Computed values

When BaCd₂AgZn (Fmm2) is calculated with SOGGA, the calculated electronic band gap is 0.00 eV.

When CuAuSn (I4/mmm) ((001) in-plane biaxial strain of +1.5%, no out-of-plane cell relaxation) is calculated with HSE06, the min. optical phonon freq. at Γ (imag. as negative) is 36.79 cm⁻¹.

We ran HSE06 on cubic Hf3N4 (I-43d) (-3% uniaxial strain along [110]) and found that its min. optical phonon freq. at Γ (imag. as negative) is 95.89 cm⁻¹.

We ran HSE06 on ordered Hf₀.₅Zr₀.₅PS (Imm2) and found that its V/N is 17.7 Å³ per atom.

When Ag₂ScAlO₄ (P-6m2) (2/2 SL) is calculated with PBEsol, the Voigt–Reuss–Hill shear modulus is 46.72 GPa, the Young's modulus E in the Hill approximation is 126.9 GPa and the polycrystalline Poisson's ratio ν (Hill average) is 0.358.

We ran PBEsol on ordered Zr₀.₅Ti₀.₅Zn₅ (C2/m) and found that its DOS near EF (about ±0.4 eV) is 0.418 states/eV per atom, its Voigt–Reuss–Hill shear modulus is 53.63 GPa, its Young's modulus E in the Hill approximation is 137.4 GPa, its maximum phonon frequency at Γ (simulation cell) is 255.2 cm⁻¹, its enthalpy of mixing ΔH_mix from the Cmmm end members ZrZn₅ and TiZn₅ is 6.065 meV per atom and its polycrystalline Poisson's ratio ν (Hill average) is 0.281.

When LiNbO3-type ZnGeO₃ is calculated with r2SCANh, the calculated electronic band gap is 3.33 eV.

When TiMnRhSn (F-43m) is calculated with HSE06, the V/N is 14.6 Å³ per atom.

When stannite-type Cu₂CdSnTe₄ (-1.6% uniaxial deformation along [001]) is calculated with PBEsol, the min. optical phonon freq. at Γ (imag. as negative) is 40.65 cm⁻¹.

We ran PBEsol on TaPd₂ (I4/mmm) and found that its enthalpy of formation is -0.47 eV per atom.

When Pd₆Ge₂Si (P-62m) (using the Ni₆Ge₂Si cell parameters) is calculated with optPBE-vdW (remark: doubtful: it relaxed to a cell whose proportions differ from the given one's by over 8%), the DOS near EF (about ±0.2 eV) is 0.186 states/eV per atom.

When α-TiPt (+4.5% uniaxial deformation along [001]) is calculated with HSE12s+SOC, the min. optical phonon freq. at Γ (imag. as negative) is 67.40 cm⁻¹.